DFT results

PbZnSe2 (Pmmn) was studied in rev-vdW-DF2 (remark: without LO-TO splitting), where its highest phonon wavenumber at q = 0 (without LO–TO splitting) equals 221 cm-1. Within PET-MAD-S 1.6 (machine-learned potential), HfIr2Cu (P4/mmm) (remark: without LO-TO splitting) is found to have a highest phonon wavenumber at q = 0 (without LO–TO splitting) of 191 cm-1. Within MACE-MPA-0 (machine-learned potential), Zr3Bi2Sb (Cmcm) (remark: without LO-TO splitting) is found to have a highest phonon wavenumber at q = 0 (without LO–TO splitting) of 160 cm-1. Rh2In2Sn (P-3m1) was studied in PET-OMAD-S (machine-learned potential) (remark: without LO-TO splitting), where its highest phonon wavenumber at q = 0 (without LO–TO splitting) equals 194 cm-1. Within PBEsol, monoclinic CdSiO3 (under uniaxial strain of +2% in the [010] direction, other dimensions fixed) (remark: without LO-TO splitting) is found to have a highest phonon wavenumber at q = 0 (without LO–TO splitting) of 1072 cm-1. SiHBr3 (P63) (at 8 GPa) was studied in vdW-DF-cx (remark: without LO-TO splitting), where its highest phonon wavenumber at q = 0 (without LO–TO splitting) equals 2246 cm-1. Within SevenNet-l3i5 (machine-learned potential), NbIrCo (P63/mmc) (remark: without LO-TO splitting) is found to have a highest phonon wavenumber at q = 0 (without LO–TO splitting) of 236 cm-1. MoTa2W5 (Pm) was studied in EAM (force field) (remark: without LO-TO splitting), where its highest phonon wavenumber at q = 0 (without LO–TO splitting) equals 236 cm-1. Within PBEsol, EuLiTeF (P4/nmm) (remark: without LO-TO splitting) is found to have a highest phonon wavenumber at q = 0 (without LO–TO splitting) of 376 cm-1. TiCoPtAl (Pmma) was studied in EAM (force field) (remark: without LO-TO splitting), where its highest phonon wavenumber at q = 0 (without LO–TO splitting) equals 333 cm-1. Within GFN1-xTB (tight binding), GaAl5P5N (P3m1) (remark: without LO-TO splitting) is found to have a highest phonon wavenumber at q = 0 (without LO–TO splitting) of 445 cm-1. Within SevenNet-l3i5 (machine-learned potential), Ca3NiN2O (P4/mmm) (remark: not the ground state; without LO-TO splitting) is found to have a highest phonon wavenumber at q = 0 (without LO–TO splitting) of 691 cm-1. Within rVV10, C7H6N4O (P-1) (remark: without LO-TO splitting) is found to have a highest phonon wavenumber at q = 0 (without LO–TO splitting) of 3070 cm-1. Sb2AsBi (I-42d) was studied in SevenNet-0 (machine-learned potential) (remark: without LO-TO splitting), where its highest phonon wavenumber at q = 0 (without LO–TO splitting) equals 112 cm-1. KCs3I4 (Cmmm) was studied in r2SCAN (remark: without LO-TO splitting), where its highest phonon wavenumber at q = 0 (without LO–TO splitting) equals 89 cm-1. Nb2Rh (Fmmm) was studied in PBEsol (remark: without LO-TO splitting), where its highest phonon wavenumber at q = 0 (without LO–TO splitting) equals 216 cm-1. Within MACE-MPA-0 (machine-learned potential), Cr2Ru3Rh3Cd4 (Pmmm) (remark: without LO-TO splitting) is found to have a highest phonon wavenumber at q = 0 (without LO–TO splitting) of 257 cm-1. Within PET-MAD-S 1.6 (machine-learned potential), Au8Ag3 (C2/m) (remark: without LO-TO splitting) is found to have a highest phonon wavenumber at q = 0 (without LO–TO splitting) of 139 cm-1. Within PBEsol, Zr5Zn2Al (I4/mmm) (remark: without LO-TO splitting) is found to have a highest phonon wavenumber at q = 0 (without LO–TO splitting) of 257 cm-1. Within PBEsol, Mg2AgAlTe4 (I-42m) (remark: without LO-TO splitting) is found to have a highest phonon wavenumber at q = 0 (without LO–TO splitting) of 304 cm-1. Within HSE06, AgZnBi (C2/m) (remark: without LO-TO splitting) is found to have a highest phonon wavenumber at q = 0 (without LO–TO splitting) of 156 cm-1. Within r2SCAN, α-Y2Si2O7 (uniaxial strain ∥ [001]: -0.5%) (remark: without LO-TO splitting) is found to have a highest phonon wavenumber at q = 0 (without LO–TO splitting) of 1043 cm-1. Within HSEsol, NbRuCoAl (Pmmm) (remark: without LO-TO splitting) is found to have a highest phonon wavenumber at q = 0 (without LO–TO splitting) of 355 cm-1. Within PBEsol, GaAlPAs (Pmm2) (remark: without LO-TO splitting) is found to have a highest phonon wavenumber at q = 0 (without LO–TO splitting) of 423 cm-1. Within MACE-MPA-0 (machine-learned potential), W2Ir3Zn (P4/mmm) (remark: without LO-TO splitting) is found to have a highest phonon wavenumber at q = 0 (without LO–TO splitting) of 204 cm-1. Within PBEsol, BaGe3S4 (Cmmm) (remark: without LO-TO splitting) is found to have a highest phonon wavenumber at q = 0 (without LO–TO splitting) of 278 cm-1. VHg (P21/m) was studied in MACE-MPA-0 (machine-learned potential) (remark: without LO-TO splitting), where its highest phonon wavenumber at q = 0 (without LO–TO splitting) equals 206 cm-1. Ti3WRu3Co (P4mm) was studied in LDA (remark: doubtful; without LO-TO splitting), where its highest phonon wavenumber at q = 0 (without LO–TO splitting) equals 354 cm-1. Within MACE-MPA-0 (machine-learned potential), Rb3RhO4 (I4/mmm) (remark: without LO-TO splitting) is found to have a highest phonon wavenumber at q = 0 (without LO–TO splitting) of 676 cm-1. La2NiHfO6 (R-3) was studied in CHGNet 0.3.0 (machine-learned potential) (remark: not the ground state; without LO-TO splitting), where its highest phonon wavenumber at q = 0 (without LO–TO splitting) equals 677 cm-1. Within PET-OMat-S+D3(BJ) (machine-learned potential), C3H6Cl6Si3 (P-1) (remark: without LO-TO splitting) is found to have a highest phonon wavenumber at q = 0 (without LO–TO splitting) of 3041 cm-1. Within PBEsol, Ti3GeO (Pm-3m) (remark: without LO-TO splitting) is found to have a highest phonon wavenumber at q = 0 (without LO–TO splitting) of 620 cm-1.